Calculated properties

Formula & Symmetry & Theory & High-frequency dielectric constant ε∞ & ε_ion & Optical refractive index & Double refraction & sub-gap reflectivity R & Electronic polarizability [Å³ per formula unit] \\
\hline
IrInMg2O6 & R3, No. 146 & r²SCAN and HSE06 & 5.23 & 8.72 & 2.29 & 0.021 & 0.153 & 15.4 \\